First-principles data

non-crystalline WO3-doped ZrO2 (17 mol% WO3); r2SCAN with HSE06's shift (remark: a learned potential made the glass); theoretical band gap energy by the Tauc method 4.36 eV; index of refraction (n) for 633 nm light 2.158
non-crystalline Se39S35Ge26; r2SCAN with HSE06's shift (remark: a learned potential made the glass; this method failed a lab check: Tauc gap, between like materials); theoretical band gap energy by the Tauc method 2.08 eV
non-crystalline Y2O3-Al2O3-HfO2 (29.1 mol% Y2O3 and 28.3 mol% Al2O3, balance HfO2); r2SCAN with HSE06's shift (remark: a learned potential made the glass); theoretical band gap energy by the Tauc method 5.75 eV; index of refraction (n) for 633 nm light 1.904
amorphous La35Zr30Si20Hf15 oxide; r2SCAN with HSE06's shift (remark: a learned potential made the glass); theoretical band gap energy by the Tauc method 5.54 eV; index of refraction (n) for 633 nm light 1.997
non-crystalline Se49Ge40Sb11; r2SCAN with HSE06's shift (remark: a learned potential made the glass; this method failed a lab check: Tauc gap, between like materials); theoretical band gap energy by the Tauc method 0.887 eV
non-crystalline Zr0.49Si0.35Hf0.16O2; r2SCAN with HSE06's shift (remark: a learned potential made the glass); theoretical band gap energy by the Tauc method 5.42 eV; index of refraction (n) for 633 nm light 1.935
non-crystalline Sn0.52In0.38Zn0.1O1.71; r2SCAN with HSE06's shift (remark: a learned potential made the glass); theoretical band gap energy by the Tauc method 2.09 eV; index of refraction (n) for 633 nm light 2.098
non-crystalline Te32Si29Ga22Ge17; r2SCAN with HSE06's shift (remark: a learned potential made the glass; this method failed a lab check: Tauc gap, between like materials); theoretical band gap energy by the Tauc method 0.733 eV
non-crystalline Zr0.56Ti0.44O2; r2SCAN with HSE06's shift (remark: a learned potential made the glass); theoretical band gap energy by the Tauc method 4.30 eV; index of refraction (n) for 633 nm light 2.288
non-crystalline SiO2-SrO (29 mol% SrO, balance SiO2); r2SCAN with HSE06's shift (remark: a learned potential made the glass); theoretical band gap energy by the Tauc method 6.19 eV; index of refraction (n) for 633 nm light 1.562
amorphous ZrBaOxNy (Zr:Ba = 75:25, O:N = 87:13); r2SCAN with HSE06's shift (remark: a learned potential made the glass); theoretical band gap energy by the Tauc method 3.90 eV; index of refraction (n) for 633 nm light 2.168
non-crystalline Al2O3/CaO-doped SiO2 (16.3 mol% Al2O3 and 7 mol% CaO); r2SCAN with HSE06's shift (remark: a learned potential made the glass); theoretical band gap energy by the Tauc method 6.83 eV; index of refraction (n) for 633 nm light 1.499